DFT results

According to rev-vdW-DF2, adsorbed AlH(CH₃) on RhAl(110) (mixed Al/Rh termination, CH₂CHCH₂ precoverage 3.0 nm⁻²) (slab cell with a surface area of 1.01 nm²) (remark: this method missed its lab check on clean surfaces; a bond is so stretched that an adsorbate may be little more than its pieces) has a change in adsorption energy from the clean surface (positive if weaker) of 0.28 eV.
According to r²SCAN+rVV10//rev-vdW-DF2, SiH₄ on Si-terminated NbSi₂(10-12) with 7.8 preadsorbed CH₃ per nm² (slab cell with a surface area of 1.53 nm²) (remark: the same calculation in rev-vdW-DF2 missed its lab check on clean surfaces; the surface itself rearranges; the layer rearranges into a higher form than its reference, and a lower one may exist; an adsorbed state may be short-lived; may include a further rebuilding of the surface) has a change in adsorption energy from the clean surface (positive if weaker) of 0.63 eV.
At the optB88-vdW//rev-vdW-DF2 level, MoBr₄ on Mo(110) with 14.3 preadsorbed Al atoms per nm² (slab cell with a surface area of 1.12 nm²) (remark: the same calculation in rev-vdW-DF2 missed its lab check on clean surfaces; it may split as it lands; an adsorbed state may be short-lived; the clean surface was searched harder than the layer) shows a change in adsorption energy from the clean surface (positive if weaker) of 2.56 eV.
According to rev-vdW-DF2, CH₃ on Al/Ni-terminated NiAl(110) with 2.4 dmap nm⁻² preadsorbed (1.64 nm² cell, dmap: 1-dimethylamino-2-propoxide) (remark: this method missed its lab check on clean surfaces; the layer rearranges into a lower form than its reference; the clean surface's cell may differ in width) has a change in adsorption energy from the clean surface (positive if weaker) of 0.14 eV.
According to optB88-vdW//rev-vdW-DF2, CHOH adsorbed on (10-15)-oriented Ru precovered with ethylbenzene at 1.8 × 10¹⁴ molecules/cm² (1.69 nm² cell, PhEt: ethylbenzene) (remark: the same calculation in rev-vdW-DF2 missed its lab check on clean surfaces; the clean surface's cell may differ in width) has a change in adsorption energy from the clean surface (positive if weaker) of 0.00 eV.
At the rev-vdW-DF2 level, H₂O on EtCp-precovered Rh(111) (1.9 EtCp/nm²) (slab cell with a surface area of 1.57 nm²) (remark: this method missed its lab check on clean surfaces; the clean surface's cell may differ in width; it binds differently on the clean surface) shows a change in adsorption energy from the clean surface (positive if weaker) of 0.06 eV.
At the rev-vdW-DF2 level, Ni(CH3CH(CH3)NCHCHNC(CH3)CH3)(iPr-dad) adsorbed on Ni/Si-terminated NiSi(111) precovered with 13.0 Si per nm² (1.54 nm² cell, iPr-dad: 1,4-diisopropyl-1,4-diazabutadiene) (remark: this method missed its lab check on clean surfaces; the surface itself rearranges; the search may have missed a lower arrangement of the layer; the clean surface was searched harder than the layer) shows a change in adsorption energy from the clean surface (positive if weaker) of 1.33 eV.
According to r²SCAN+rVV10//rev-vdW-DF2, SiH₂I at Ni-terminated Ni₂Si(100) (δ phase, b < a < c axis convention) precovered by 5.7 Cl per nm² (slab cell with a surface area of 1.05 nm²) (remark: the same calculation in rev-vdW-DF2 missed its lab check on clean surfaces; a pose with a barely broken bond is lower; an adsorbed state may be short-lived) has a change in adsorption energy from the clean surface (positive if weaker) of 0.63 eV.
At the rev-vdW-DF2 level, SiH₃N(CH₃)₂ adsorbed on Si-terminated CoSi₂(111) precovered with 9.0 Cl per nm² (slab cell with a surface area of 1.12 nm²) (remark: this method missed its lab check on clean surfaces; the surface itself rearranges; may include a further rebuilding of the surface; it binds differently on the clean surface) shows a change in adsorption energy from the clean surface (positive if weaker) of 0.59 eV.
At the rev-vdW-DF2 level, N₂ on Ir(111) precovered with C5HF6O2 (hfac) at 1.9 per nm² (1.61 nm² cell, hfac: hexafluoroacetylacetonate) (remark: this method missed its lab check on clean surfaces; the clean surface's cell may differ in width) shows a change in adsorption energy from the clean surface (positive if weaker) of 0.17 eV.
At the r²SCAN+rVV10//rev-vdW-DF2 level, SiH₃N(CH₃)₂/CoSi(100) (Co/Si termination, acac precoverage 2.6 × 10¹⁴ cm⁻²) (1.56 nm² cell, acac: acetylacetonate) (remark: the same calculation in rev-vdW-DF2 missed its lab check on clean surfaces; it may split as it lands; an adsorbed state may be short-lived; the slab's lower magnetic state isn't used; the clean surface's cell may differ in width; it binds differently on the clean surface) shows a change in adsorption energy from the clean surface (positive if weaker) of 1.95 eV.
At the r²SCAN+rVV10//rev-vdW-DF2 level, Al(CH₃)₃ adsorbed on Al-terminated Al₃Ta(110) precovered with 7.2 Br per nm² (slab cell with a surface area of 1.4 nm²) (remark: the same calculation in rev-vdW-DF2 missed its lab check on clean surfaces; the surface itself rearranges; the layer rearranges into a lower form than its reference; an adsorbed state may be short-lived; the layer has a lower arrangement that the search missed; may include a further rebuilding of the surface; it binds differently on the clean surface) shows a change in adsorption energy from the clean surface (positive if weaker) of 0.72 eV.
According to optB88-vdW//rev-vdW-DF2, SiH2I adsorbed on Si-terminated IrSi(011) (axes b < a < c) precovered with 2.5 CH2CHCH2 per nm² (slab cell with a surface area of 1.57 nm²) (remark: the same calculation in rev-vdW-DF2 missed its lab check on clean surfaces; an adsorbed state may be short-lived) has a change in adsorption energy from the clean surface (positive if weaker) of 0.01 eV.
According to RPBE//rev-vdW-DF2, SiH2I adsorbed on Si-terminated Mo3Si(110) precovered with 3.7 PF3 per nm² (1.35 nm² cell) (remark: the same calculation in rev-vdW-DF2 missed its lab check on clean surfaces; an adsorbed state may be short-lived) has a change in adsorption energy from the clean surface (positive if weaker) of 0.69 eV.
At the optB88-vdW//rev-vdW-DF2 level, N(CH3)2 adsorbed on Si-terminated tetragonal MoSi2(112) precovered with 1.2 N(CH3)2 per nm² (slab cell with a surface area of 1.65 nm²) (remark: the same calculation in rev-vdW-DF2 missed its lab check on clean surfaces; the clean surface's cell may differ in width) shows a change in adsorption energy from the clean surface (positive if weaker) of 0.01 eV.
At the RPBE//rev-vdW-DF2 level, AlCl₃ adsorbate on the Al-terminated (100) surface of RuAl precovered with 2.5 C₂H₅C₅H₄ per nm² (slab cell with a surface area of 1.61 nm²) (remark: the same calculation in rev-vdW-DF2 missed its lab check on clean surfaces; the search may have missed a lower arrangement of the layer; the clean surface's cell may differ in width) shows a change in adsorption energy from the clean surface (positive if weaker) of 1.82 eV.
According to rev-vdW-DF2, IrCl(CO)3 adsorbed on Al/Ir-terminated IrAl(110) precovered with 7.8 H per nm² (1.02 nm² cell) (remark: this method missed its lab check on clean surfaces; a bond is so stretched that an adsorbate may be little more than its pieces; an adsorbed state may be short-lived; it may split as it lands) has a change in adsorption energy from the clean surface (positive if weaker) of -0.03 eV.
According to rev-vdW-DF2, SiH₂Cl₂/PtSi(011) (b < a < c setting, Si-terminated) with 17.7 Pt/nm² preadsorbed (slab cell with a surface area of 1.58 nm²) (remark: this method missed its lab check on clean surfaces; an adsorbed state may be short-lived; it may split as it lands; it binds differently on the clean surface) has a change in adsorption energy from the clean surface (positive if weaker) of -0.28 eV.
At the optB88-vdW//rev-vdW-DF2 level, Si2H6 adsorbed on Si-terminated C54-TiSi2(111) precovered with 3.9 (Cp) per nm² (slab cell with a surface area of 1.82 nm²) (remark: the same calculation in rev-vdW-DF2 missed its lab check on clean surfaces; an adsorbed state may be short-lived; the layer has a lower arrangement that the search missed; the clean surface's cell may differ in width; it binds differently on the clean surface) shows a change in adsorption energy from the clean surface (positive if weaker) of 0.05 eV.
According to rev-vdW-DF2, Sc(Me-amd)Cp2 adsorbed on Al/Sc-terminated Al3Sc(111) precovered with 10.3 Sc per nm² (2.03 nm² cell, Me-amd: N,N'-dimethylacetamidinate) (remark: this method missed its lab check on clean surfaces; the program warned about an electronic state; an adsorbate's ring lies on the surface, and has nearly left its metal; an adsorbed state may be short-lived; it may split as it lands; it binds differently on the clean surface) has a change in adsorption energy from the clean surface (positive if weaker) of -2.93 eV.
According to optB88-vdW//rev-vdW-DF2, SiH3Cl adsorbed on Ru/Si-terminated CsCl-type RuSi(110) precovered with 3.1 PF3 per nm² (0.97 nm² cell) (remark: the same calculation in rev-vdW-DF2 missed its lab check on clean surfaces; it may split as it lands; an adsorbed state may be short-lived) has a change in adsorption energy from the clean surface (positive if weaker) of 0.31 eV.